Relaxed structures from a DFT study of In on Ge's site next to interstitial Li in Ge (Fd-3m); at the measured lattice

They can include metastable forms, forms that only their symmetry keeps from distorting, and reference structures, such as a clean host or a free molecule. Many lattices were held, and may come from another functional. Learned potentials proposed many of the starting structures, and made any amorphous part.

A supercell with the defect (440 Ge and 1 Li atoms, charge +1), relaxed in r2SCAN:
441
Lattice="-14.1427 8.4867 16.9735 -8.4855 -16.9732 -14.1446 5.6571 -5.6578 22.6313" pbc="T T T"
Ge -7.781 -13.433 -10.612
Ge -12.021 -14.852 -9.194
Ge -7.786 -16.257 -7.788
Ge -10.609 -13.435 -7.782
Ge -6.391 -17.681 -6.363
Ge -9.198 -14.851 -6.363
Ge -12.022 -12.022 -6.364
Ge -6.364 -12.018 -6.363
Ge -13.437 -13.437 -4.951
Ge -7.791 -13.426 -4.959
Ge -10.61 -10.607 -4.951
Ge -4.951 -10.605 -4.95
Ge -12.023 -14.85 -3.535
Ge -6.404 -14.813 -3.496
Ge -14.849 -12.023 -3.535
Ge -9.197 -12.019 -3.532
Ge -12.021 -9.193 -3.535
Ge -6.366 -9.192 -3.535
Ge -3.536 -6.364 -3.536
Ge -7.792 -16.275 -2.11
Ge -10.61 -13.438 -2.122
Ge -4.943 -13.426 -2.11
Ge -13.436 -10.608 -2.122
Ge -7.779 -10.607 -2.122
Ge -10.607 -7.779 -2.122
Ge -4.95 -7.78 -2.123
Ge -2.122 -4.951 -2.123
Ge -6.365 -17.68 -0.701
Ge -9.197 -14.849 -0.702
Ge -12.022 -12.021 -0.705
Ge -6.366 -12.018 -0.702
Ge -14.85 -9.193 -0.706
Ge -9.193 -9.192 -0.705
Ge -3.535 -9.194 -0.707
Ge -6.364 -6.364 -0.706
Ge -3.535 -3.536 -0.706
Ge -10.608 -16.267 0.709
Ge -4.95 -16.266 0.709
Ge -13.436 -13.438 0.706
Ge -7.779 -13.437 0.709
Ge -16.265 -10.608 0.707
Ge -10.608 -10.609 0.706
Ge -4.949 -10.607 0.709
Ge -13.437 -7.779 0.707
Ge -7.779 -7.78 0.706
Ge -2.121 -7.78 0.707
Ge -10.608 -4.95 0.707
Ge -4.951 -4.951 0.706
Ge -2.123 -2.122 0.705
Ge -9.193 -17.68 2.122
Ge -12.022 -14.851 2.122
Ge -6.364 -14.851 2.123
Ge -14.85 -12.022 2.122
Ge -9.193 -12.022 2.123
Ge -3.535 -12.023 2.122
Ge -17.677 -9.194 2.121
Ge -12.021 -9.192 2.122
Ge -6.364 -9.193 2.122
Ge -14.848 -6.364 2.121
Ge -9.192 -6.364 2.122
Ge -3.536 -6.365 2.121
Ge -6.364 -3.535 2.122
Ge -0.711 -3.539 2.118
Ge -3.536 -0.707 2.123
Ge -4.95 -19.096 3.536
Ge -7.779 -16.266 3.535
Ge -10.607 -13.438 3.536
Ge -4.95 -13.437 3.536
Ge -19.092 -10.608 3.533
Ge -13.434 -10.611 3.534
Ge -7.779 -10.609 3.536
Ge -2.122 -10.608 3.536
Ge -21.923 -7.779 3.534
Ge -16.263 -7.78 3.533
Ge -10.605 -7.781 3.534
Ge -4.95 -7.779 3.536
Ge -13.435 -4.951 3.534
Ge -7.778 -4.951 3.535
Ge -2.123 -4.951 3.536
Ge -10.607 -2.122 3.535
Ge -4.95 -2.122 3.536
Ge -2.122 0.708 3.535
Ge -17.678 -12.022 4.946
Ge -20.506 -9.194 4.946
Ge -14.849 -9.193 4.946
Ge -17.677 -6.365 4.946
Ge -12.016 -6.363 4.945
Ge -0.711 -6.369 4.948
Ge -14.847 -3.532 4.945
Ge -9.191 -3.535 4.949
Ge -3.535 -20.509 4.951
Ge -6.363 -17.681 4.952
Ge -9.192 -14.851 4.951
Ge -3.535 -14.852 4.951
Ge -12.019 -12.023 4.95
Ge -6.364 -12.022 4.951
Ge -9.191 -9.193 4.951
Ge -3.536 -9.193 4.951
Ge -6.363 -6.365 4.951
Ge -3.536 -3.537 4.95
Ge -6.364 -0.708 4.95
Ge -0.711 -0.708 4.952
Ge -10.607 -16.267 6.364
Ge -4.951 -16.265 6.365
Ge -13.431 -13.441 6.36
Ge -7.779 -13.438 6.364
Ge -2.122 -13.437 6.365
Ge -16.256 -10.616 6.359
Ge -10.605 -10.611 6.363
Ge -4.951 -10.608 6.365
Ge -19.101 -7.77 6.359
Ge -13.424 -7.788 6.353
Ge -7.778 -7.78 6.365
Ge -2.124 -7.781 6.365
Ge -4.95 -4.952 6.365
Ge 0.695 -4.961 6.374
Ge -16.273 -4.939 6.353
Ge -10.606 -4.95 6.363
Ge -13.436 -2.12 6.364
Ge -7.779 -2.121 6.365
Ge -2.124 -2.123 6.365
Ge -4.951 0.708 6.364
Ge -14.809 -6.324 7.738
Ge -9.193 -17.68 7.78
Ge -3.536 -17.68 7.78
Ge -12.019 -14.853 7.78
Ge -6.364 -14.851 7.78
Ge -14.843 -12.027 7.776
Ge -9.191 -12.023 7.78
Ge -3.536 -12.022 7.78
Ge -17.677 -9.192 7.756
Ge -12.015 -9.193 7.78
Ge -6.364 -9.194 7.78
Ge -0.708 -9.194 7.78
Ge -20.51 -6.36 7.776
Ge -9.19 -6.364 7.779
Ge -3.536 -6.365 7.78
Ge -17.677 -3.531 7.78
Ge -12.016 -3.531 7.776
Ge -6.363 -3.536 7.78
Ge -0.712 -3.536 7.78
Ge -14.848 -0.706 7.779
Ge -9.192 -0.706 7.78
Ge -3.536 -0.708 7.78
Ge -6.364 2.122 7.78
Ge -19.141 -10.654 9.147
Ge -16.216 -7.729 9.144
Ge -4.952 -19.094 9.193
Ge -7.779 -16.267 9.192
Ge -2.124 -16.265 9.193
Ge -10.605 -13.439 9.192
Ge -4.95 -13.438 9.193
Ge -13.428 -10.617 9.185
Ge -7.778 -10.608 9.194
Ge -2.122 -10.609 9.194
Ge -10.605 -7.779 9.194
Ge -4.95 -7.78 9.194
Ge 0.705 -7.781 9.195
Ge -2.123 -4.952 9.196
Ge -19.102 -4.943 9.185
Ge -13.425 -4.939 9.201
Ge -7.779 -4.95 9.195
Ge -16.264 -2.12 9.193
Ge -10.606 -2.12 9.194
Ge -4.951 -2.121 9.195
Ge 0.699 -2.13 9.204
Ge -13.436 0.707 9.194
Ge -7.779 0.708 9.194
Ge -2.125 0.708 9.195
Ge -3.536 -20.508 10.608
Ge -6.363 -17.681 10.609
Ge -9.191 -14.852 10.61
Ge -3.534 -14.852 10.609
Ge -17.679 -12.047 10.61
Ge -12.016 -12.023 10.61
Ge -6.363 -12.022 10.61
Ge -0.705 -12.023 10.609
Li -17.678 -9.197 10.612
Ge -14.826 -9.193 10.607
Ge -9.192 -9.194 10.609
Ge -3.535 -9.193 10.61
Ge -12.018 -6.365 10.608
Ge -6.365 -6.365 10.609
Ge -0.708 -6.366 10.611
Ge -17.68 -6.341 10.609
Ge -14.85 -3.532 10.608
Ge -9.193 -3.536 10.609
Ge -3.537 -3.536 10.609
Ge 2.116 -3.54 10.615
Ge -17.677 -0.706 10.609
Ge -12.021 -0.707 10.608
Ge -6.365 -0.707 10.609
Ge -0.714 -0.706 10.61
Ge -14.849 2.122 10.609
Ge -9.192 2.122 10.609
Ge -7.778 -19.095 12.022
Ge -10.605 -16.269 12.021
Ge -4.95 -16.265 12.021
Ge -13.424 -13.45 12.013
Ge -7.779 -13.438 12.021
Ge -2.121 -13.437 12.022
Ge -10.605 -10.609 12.023
Ge -4.951 -10.609 12.022
Ge 0.707 -10.609 12.023
Ge -13.431 -7.772 12.031
Ge -7.78 -7.779 12.023
Ge -2.123 -7.781 12.023
Ge -10.607 -4.95 12.023
Ge -4.952 -4.951 12.023
Ge 0.703 -4.956 12.027
Ge -16.258 -4.945 12.03
Ge -13.435 -2.121 12.024
Ge -7.779 -2.123 12.022
Ge -2.124 -2.124 12.025
Ge -16.265 0.708 12.023
Ge -10.607 0.707 12.023
Ge -4.951 0.706 12.022
Ge -13.436 3.537 12.023
Ge -7.779 3.536 12.023
Ge -16.216 -10.656 12.072
Ge -19.143 -7.732 12.07
Ge -9.192 -17.681 13.439
Ge -3.536 -17.68 13.437
Ge -12.016 -14.857 13.44
Ge -6.364 -14.851 13.438
Ge -0.706 -14.851 13.437
Ge -9.191 -12.023 13.439
Ge -3.535 -12.023 13.437
Ge -12.016 -9.195 13.437
Ge -6.364 -9.193 13.438
Ge -0.707 -9.194 13.438
Ge -14.848 -6.361 13.442
Ge -9.192 -6.365 13.438
Ge -3.536 -6.364 13.438
Ge 2.122 -6.366 13.439
Ge -17.681 -3.531 13.438
Ge -12.02 -3.535 13.439
Ge -6.363 -3.536 13.437
Ge -0.708 -3.536 13.44
Ge -14.851 -0.706 13.438
Ge -9.192 -0.707 13.439
Ge -3.535 -0.707 13.438
Ge -12.022 2.122 13.438
Ge -6.364 2.122 13.439
Ge -9.193 4.951 13.438
Ge -14.809 -12.064 13.477
Ge -17.68 -9.194 13.464
Ge -2.124 -16.264 14.85
Ge -7.779 -16.266 14.851
Ge -16.272 -13.449 14.863
Ge -10.605 -13.439 14.851
Ge -4.95 -13.437 14.851
Ge 0.706 -13.436 14.851
Ge -19.103 -10.618 14.859
Ge -13.425 -10.601 14.862
Ge -7.778 -10.608 14.851
Ge -2.122 -10.608 14.852
Ge -16.257 -7.772 14.858
Ge -10.606 -7.779 14.853
Ge -4.95 -7.78 14.851
Ge 0.706 -7.781 14.853
Ge -7.778 -4.95 14.852
Ge -2.122 -4.952 14.852
Ge -13.433 -4.948 14.854
Ge -16.264 -2.12 14.853
Ge -10.607 -2.122 14.851
Ge -4.949 -2.122 14.851
Ge 0.705 -2.124 14.853
Ge -13.437 0.708 14.852
Ge -7.779 0.707 14.85
Ge -10.608 3.536 14.851
Ge -13.436 6.365 14.851
Ge -14.846 -14.857 16.271
Ge -9.191 -14.853 16.268
Ge -3.536 -14.85 16.267
Ge -17.678 -12.023 16.272
Ge -12.016 -12.026 16.271
Ge -6.363 -12.023 16.267
Ge -0.707 -12.022 16.267
Ge -14.85 -9.195 16.271
Ge -9.192 -9.195 16.267
Ge -3.535 -9.194 16.267
Ge 2.121 -9.193 16.267
Ge -17.679 -6.365 16.271
Ge -12.021 -6.365 16.267
Ge -6.364 -6.366 16.266
Ge -0.707 -6.366 16.267
Ge -14.85 -3.535 16.268
Ge -9.193 -3.536 16.266
Ge -3.535 -3.536 16.266
Ge 2.122 -3.537 16.267
Ge -12.022 -0.707 16.266
Ge -6.364 -0.707 16.266
Ge -14.849 2.121 16.266
Ge -9.193 2.122 16.266
Ge -12.021 4.95 16.266
Ge -10.607 -16.267 17.68
Ge -13.436 -13.438 17.682
Ge -7.778 -13.438 17.68
Ge -2.122 -13.437 17.68
Ge -16.265 -10.609 17.683
Ge -10.607 -10.608 17.682
Ge -4.95 -10.609 17.68
Ge 0.706 -10.608 17.68
Ge -13.435 -7.778 17.681
Ge -7.779 -7.779 17.68
Ge -2.122 -7.781 17.681
Ge 3.534 -7.779 17.68
Ge -10.607 -4.95 17.681
Ge -4.951 -4.95 17.68
Ge 0.707 -4.952 17.681
Ge -16.262 -4.95 17.681
Ge -13.434 -2.122 17.681
Ge -7.778 -2.122 17.68
Ge -2.122 -2.122 17.68
Ge -10.606 0.705 17.679
Ge -4.95 0.706 17.68
Ge -13.435 3.535 17.679
Ge -7.776 3.534 17.679
Ge -12.019 -14.853 19.097
Ge -14.849 -12.023 19.096
Ge -9.191 -12.024 19.097
Ge -3.535 -12.023 19.096
Ge -17.677 -9.194 19.097
Ge -12.021 -9.193 19.096
Ge -6.363 -9.194 19.096
Ge -0.706 -9.194 19.096
Ge -14.849 -6.365 19.096
Ge -9.193 -6.364 19.096
Ge -3.535 -6.365 19.096
Ge 2.122 -6.365 19.096
Ge -12.02 -3.536 19.095
Ge -6.364 -3.535 19.096
Ge -0.706 -3.536 19.096
Ge -14.85 -0.708 19.094
Ge -9.192 -0.708 19.095
Ge -3.535 -0.706 19.095
Ge -12.023 2.117 19.091
Ge -6.363 2.12 19.094
Ge -16.265 -13.437 20.509
Ge -10.608 -13.437 20.51
Ge -13.436 -10.607 20.509
Ge -7.779 -10.608 20.51
Ge -2.121 -10.608 20.51
Ge -16.264 -7.78 20.509
Ge -10.607 -7.779 20.509
Ge -4.951 -7.779 20.51
Ge 0.707 -7.779 20.509
Ge -13.435 -4.951 20.509
Ge 3.535 -4.95 20.51
Ge -7.779 -4.95 20.509
Ge -2.122 -4.95 20.51
Ge -10.606 -2.122 20.509
Ge -4.95 -2.122 20.509
Ge 0.707 -2.121 20.51
Ge -13.437 0.706 20.508
Ge -7.777 0.705 20.508
Ge -10.599 3.526 20.498
Ge -13.447 6.374 20.499
Ge -14.85 -14.851 21.924
Ge -12.021 -12.022 21.924
Ge -6.365 -12.022 21.925
Ge -14.849 -9.194 21.924
Ge -9.193 -9.194 21.924
Ge -3.536 -9.194 21.925
Ge -12.021 -6.365 21.925
Ge -6.365 -6.365 21.925
Ge -0.708 -6.365 21.925
Ge 4.951 -6.365 21.925
Ge -14.849 -3.536 21.925
Ge -9.192 -3.536 21.924
Ge -3.536 -3.536 21.925
Ge 2.121 -3.536 21.925
Ge -12.021 -0.708 21.924
Ge -6.363 -0.708 21.924
Ge -9.192 2.117 21.925
Ge -12.059 4.912 21.886
Ge -13.436 -13.438 23.337
Ge -16.264 -10.608 23.338
Ge -10.608 -10.609 23.337
Ge -13.436 -7.779 23.338
Ge -7.779 -7.78 23.337
Ge -2.123 -7.779 23.338
Ge -10.607 -4.95 23.338
Ge -4.95 -4.951 23.338
Ge 0.705 -4.95 23.338
Ge -13.436 -2.121 23.339
Ge -7.778 -2.122 23.338
Ge -2.121 -2.123 23.337
Ge -10.608 0.706 23.339
Ge -4.948 0.706 23.337
Ge -7.769 3.531 23.33
Ge -14.849 -12.023 24.754
Ge -12.02 -9.193 24.754
Ge -6.362 -9.193 24.752
Ge -14.85 -6.365 24.754
Ge -9.192 -6.364 24.754
Ge -3.534 -6.365 24.753
Ge -12.022 -3.536 24.754
Ge -6.363 -3.536 24.754
Ge -0.706 -3.536 24.754
Ge -9.193 -0.708 24.753
Ge -3.534 -0.707 24.754
Ge -12.022 2.118 24.754
Ge -6.364 2.116 24.754
Ge -13.438 -10.608 26.165
Ge -10.609 -7.778 26.164
Ge -13.437 -4.95 26.167
Ge -7.779 -4.951 26.166
Ge -2.121 -4.951 26.167
Ge -10.609 -2.121 26.167
Ge -4.95 -2.123 26.166
Ge -7.779 0.704 26.167
Ge -10.616 3.529 26.177
Ge -14.849 -9.192 27.582
Ge -12.02 -6.364 27.583
Ge -6.364 -6.365 27.581
Ge -9.192 -3.535 27.583
Ge -3.535 -3.536 27.582
Ge -12.02 -0.708 27.582
Ge -6.363 -0.708 27.583
Ge -9.191 2.116 27.582
Ge -13.437 -7.778 28.995
Ge -10.607 -4.951 28.996
Ge -4.951 -4.95 28.996
Ge -7.778 -2.122 28.996
Ge -2.122 -2.122 28.996
Ge -10.608 0.705 28.998
Ge -4.949 0.705 28.996
Ge -12.02 -3.536 30.41
Ge -6.363 -3.536 30.411
Ge -9.191 -0.709 30.411
Ge -3.534 -0.709 30.412
Ge -10.608 -2.121 31.825
Ge -4.95 -2.123 31.825
Ge -7.781 0.705 31.826
Ge -10.609 3.534 31.827
Ge -6.362 -0.708 33.241
Ge -9.192 2.122 33.241
Ge -4.951 0.708 34.655
Ge -9.193 -0.707 36.069
